Simulation summary

We ran PBEsol on the (010) face of GeSiO4 (No. 18) (thickness t = 9.4 Å) (remark: doubtful: it includes the strain energy of another functional's geometry) and found that its surface energy γ is 1.4 J/m2. When the (010) face of Ir5CoAl6 (No. 65) (thickness t = 19.1 Å) is calculated with PBE, the surface energy γ is 1.8 J/m2. We ran MACE-MPA-0 (machine-learned potential) on the (0001) face of corundum-type indium oxide (No. 167) (thickness t = 4.9 Å) and found that its surface energy γ is 1.1 J/m2. We ran PBE on the (001) face of face-centered cubic technetium (thickness t = 11.6 Å) and found that its surface energy γ is 3.0 J/m2. We ran PET-OMAD-S (machine-learned potential) on the (11-20) face of Cd2SeTe (No. 156) (thickness t = 6.8 Å) and found that its surface energy γ is 0.3 J/m2. When the (010) face of MoAg (No. 11) (thickness t = 6.1 Å) is calculated with EAM (force field) (remark: doubtful), the surface energy γ is 1.5 J/m2. We ran PET-MAD-S 1.6 (machine-learned potential) on the (001) face of stannous fluoride (No. 92) (thickness t = 6.4 Å) and found that its surface energy γ is 0.4 J/m2. When the (11-20) face of MoRu (No. 187) (thickness t = 9.6 Å) is calculated with rVV10 (remark: doubtful: it includes the strain energy of another functional's geometry), the surface energy γ is 2.8 J/m2. We ran PBEsol on the (010) face of SnSiO4 (No. 14) (thickness t = 6.8 Å) and found that its surface energy γ is 1.1 J/m2. When the (11-20) surface of HfZrNi2Sn2 (R3m) (6.5 Å film) is calculated with PBE, the surface energy γ is 1.9 J/m2. We ran MACE-MPA-0 (machine-learned potential) on the (111) face of L12 AuCu3 (thickness t = 6.4 Å) and found that its surface energy γ is 1.0 J/m2. We ran CHGNet 0.3.0 (machine-learned potential) on the (010) face of cesium peroxide (No. 71) (thickness t = 9.5 Å) and found that its surface energy γ is 0.1 J/m2.